Computed values

In experiments on undoped Ta2O5 (phase not stated), the band gap is 4.1 eV (approximate value). r2SCAN+rVV10 predicts that a fluorine-for-oxygen substitution (site 2 of 3) in Ta2O5 [Pmmn] (10% F) has a calculated maximum bandgap in the neighbourhood of the Fermi energy of 2.042 eV and a calculated E_LUMO − E_HOMO of 0.000 eV.
PBE0 predicts that W4S7Se [P3m1] has a calculated maximum bandgap in the neighbourhood of the Fermi energy of 1.953 eV and a calculated E_LUMO − E_HOMO of 1.953 eV.
revPBE gives a neutral interstitial copper atom in α-Ge3N4 (28-atom cell) a calculated maximum bandgap in the neighbourhood of the Fermi energy of 1.260 eV and a calculated E_LUMO − E_HOMO of 0.000 eV.
LAK gives a gallium-for-silicon substitution (site 2 of 2) in GeSi3O8 [C2] (1 in 6) a calculated maximum bandgap in the neighbourhood of the Fermi energy of 5.223 eV and a calculated E_LUMO − E_HOMO of 0.000 eV.